First-principles data

electrode reaction [TiOCl₃(H₂O)₂]⁻ + H⁺ + e⁻ ⇄ [TiCl₃(OH)(H₂O)₂]⁻ (aqueous) by ωB97M-V/SMD//B3LYP-D4 with no outer waters (remark: this method missed its lab check; the method's mean absolute error on like measurements is 0.49 V) → standard reduction potential E° versus the standard hydrogen electrode 0.14 V
reduction [SbOF₄(OH)]²⁻ + 2 H⁺ + 2 e⁻ = [SbF₄(OH)]²⁻ + H₂O in aqueous solution by PBE0-D3(BJ)/SMD//B3LYP-D4 with no outer waters (remark: the same calculation in ωB97M-V/SMD missed its lab check; the method's mean absolute error on like measurements is 0.38 V) → standard reduction potential E° versus the standard hydrogen electrode 0.62 V
the aqueous half-reaction [Cu(C5H8NO2)(H2O)4]⁺ + e⁻ ⇌ [Cu(C5H8NO2)(H2O)] + 3 H2O, ligand, in any protonation state: L-prolinate by ωB97M-V/SMD//B3LYP-D4 with no outer waters and a literature proton hydration energy (remark: this method missed its lab check; the method's mean absolute error on like measurements is 0.49 V) → standard reduction potential E° versus the standard hydrogen electrode 0.28 V
the aqueous half-reaction [WOF(OH)3]⁻ + H2O + e⁻ ⇌ [WF(OH)5]²⁻ by PBE0-D3(BJ)/SMD//B3LYP-D4 with no outer waters and a literature proton hydration energy (remark: the same calculation in ωB97M-V/SMD missed its lab check; the method's mean absolute error on like measurements is 0.38 V) → standard reduction potential E° versus the standard hydrogen electrode -2.09 V
aqueous half-reaction [TiCl(OH)₃(H₂O)₂] + H⁺ + e⁻ ⇌ [TiCl(OH)₂(H₂O)₃] by ωB97M-V/SMD//B3LYP-D4 with 12 explicit outer waters (remark: the method's mean absolute error on like measurements is 0.19 V) → standard reduction potential E° versus the standard hydrogen electrode 0.09 V
aqueous half-reaction [SnCl2(H2O)4]²⁺ + 2 e⁻ ⇌ [SnCl2(H2O)] + 3 H2O by ωB97M-V/C-PCM//B3LYP-D4 with no outer waters and a literature proton hydration energy (remark: the same calculation in ωB97M-V/SMD missed its lab check) → standard reduction potential E° versus the standard hydrogen electrode 1.28 V
the aqueous half-reaction [WO2Cl(OH)(H2O)2] + H⁺ + e⁻ ⇌ [WOCl(OH)2(H2O)2] by ωB97M-V/SMD//B3LYP-D4 with 12 explicit outer waters (remark: the method's mean absolute error on like measurements is 0.19 V) → standard reduction potential E° versus the standard hydrogen electrode -0.18 V
the aqueous half-reaction [MoO2F(OH)(H2O)2] + e⁻ ⇌ [MoOF(OH)3(H2O)]⁻ by PBE0-D3(BJ)/SMD//B3LYP-D4 with no outer waters and a literature proton hydration energy (remark: the same calculation in ωB97M-V/SMD missed its lab check; the method's mean absolute error on like measurements is 0.38 V) → standard reduction potential E° versus the standard hydrogen electrode -0.18 V